First-principles data

According to PBE+U, triclinic In1 Li1 Na3 O6 V1 in P1, triclinic (remark: doubtful: it includes the strain energy of another functional's geometry) has an E_mix (ref. Li₄InVO₆ and Na₄InVO₆, both Cm) of 25.35 meV/atom.
At the PBEsol level, triclinic In1 Li3 Na1 O6 V1 in P1, triclinic shows an E_mix (ref. Li₄InVO₆ and Na₄InVO₆, both Cm) of -12.43 meV/atom.
According to PBE+U, monoclinic In1 Li2 Na2 O6 V1 in Cm, monoclinic (remark: doubtful: it includes the strain energy of another functional's geometry) has an E_mix (ref. Li₄InVO₆ and Na₄InVO₆, both Cm) of 53.32 meV/atom.